Simulation summary

According to r2SCAN meta-GGA, orthorhombic LaYAl2 [Amm2] has a resistivity × MFP, worst axis of 33.3 ×10⁻¹⁶ Ω m² and a transport spin polarization of 0.0 %.

According to r2SCAN meta-GGA, BaCd2Ge2 [I4/mmm] has a resistivity × MFP, worst axis of 44.5 ×10⁻¹⁶ Ω m².

According to r2SCAN meta-GGA, La3Ni4Zn7 [C2/m] has a resistivity × MFP, worst axis of 26.8 ×10⁻¹⁶ Ω m².

According to r2SCAN meta-GGA, orthorhombic NbRh6Ga5 [Immm] has a resistivity × MFP, worst axis of 77.8 ×10⁻¹⁶ Ω m².